We ran r2SCAN on BiAu3La in Cmcm and found that its ε″ (interband, 3 eV) is 9.6 and its ε″ (interband, 5 eV) is 6.9.

When the 121Sb Mössbauer effect in La6GeSb2S3 in C2/m is calculated with r2SCAN+rVV10, the Sb isomer shift relative to InSb is 1.12 mm/s, the Mössbauer quadrupole coupling of antimony is -0.90 mm/s, the antimony electric field gradient (Vzz) is 2.04 ×10²¹ V/m² and the EFG asymmetry parameter η at the Sb site is 0.67.

We ran r2SCAN on V4MnS8 in C2/m and found that its magnetic moment is 0.0 μB per atom.

We ran HSE06 on BiNaK2Br6 in P21/c and found that its calculated minimum direct energy gap is 4.32 eV, its calculated electronic band gap Eg with SOC included is 3.28 eV and its calculated smallest same-k valence-to-conduction gap with SOC is 3.30 eV.

When PtRhRuW in Pmmm is calculated with r2SCAN, the nearest-neighbour Rh–Pt distance is 2.70 Å and the nearest-neighbour W–Ru distance is 2.70 Å.

When OsRbF8 in P4/nmm is calculated with r2SCAN, the cohesive energy including spin-orbit coupling is 3.65 eV per atom.

When FeNaP2O8 in P-1 is calculated with r2SCAN+U, the splitting between the top valence band and the next same-spin band is 0.06 eV.

We ran r2SCAN+rVV10 on MnTi2Te6 in P-3m1 and found that its density of states at the Fermi level is 0.49 per eV per atom.